First-principles data

According to GGA-PBEsol, the point defect Si_Ga (site 4 of 4) in monoclinic Ga4Al4P3As5 in Pm (1/8 substitution) has a lattice constant a of 6.798 Å, a length of lattice vector b of 3.971 Å, a cell length c of 12.87 Å, an average nearest-neighbor distance at the 4-coordinate dopant site of 2.359 Å and a volume change per atom of -0.380 %.
At the MACE-MPA-0 (machine-learned potential) level, orthorhombic WIrO4 in Cmmm (remark: doubtful: it relaxed to a cell whose proportions differ from the given one's by over 8%; without LO-TO splitting) shows a top zone-centre optical mode of 555 1/cm.
At the GGA-PBEsol level, tetragonal TiPdZn2 in P4/mmm shows a lattice constant a of 3.005 Å, a cell length c of 6.349 Å, a mass per unit volume of 8.258 g/cc, a nearest-neighbor distance averaged over all atoms of 2.622 Å and a closest atom–atom distance of 2.591 Å.
At the r2SCANh level, Bi substituting for S (next to 3 Ti) in TiSnS4 in P-3m1 (under -1.2% of biaxial strain in the (0001) plane, 1 in 16) shows a calculated energy gap between occupied and unoccupied states of 0.000 eV and a largest local spin magnetic moment μ_spin of 0.194 μ_B.
According to PET-OMAD-S (machine-learned potential), a trigonal stannic oxide(0001) slab in P3121 (film thickness 8.3 Å) has a surface energy per unit area of 0.55 J/m².
At the HSE03 level, tetragonal Sr2ZrSnO6 in I4/m shows a calculated largest eigenvalue gap in the neighborhood of the Fermi level of 5.534 eV and a calculated energy gap between occupied and unoccupied states of 5.534 eV.
According to GGA-PBEsol, tetragonal CdAlGaTe4 in I-4 has an elastic stiffness coefficient c33 of 48.14 GPa, an elastic stiffness coefficient c44 of 25.41 GPa, a maximum phonon frequency at Γ (simulation cell) of 325.3 1/cm, an E_mix (ref. CdAl2Te4 and CdGa2Te4, both I-4) of 2.462 meV per atom, a Voigt-Reuss-Hill Poisson ratio ν_VRH of 0.260 and a polycrystalline P-wave velocity of 3.139 km s⁻¹.
According to PET-OMat-S (machine-learned potential), the neutral point defect v_Al in orthorhombic ordered Sc0.75Al0.25N in Pmmm (biaxial ε∥ = +0.75% in (100) ({110} in cubic indices), 32 atoms/cell, μi from the pure elements) has a ΔEf of 6.85 eV.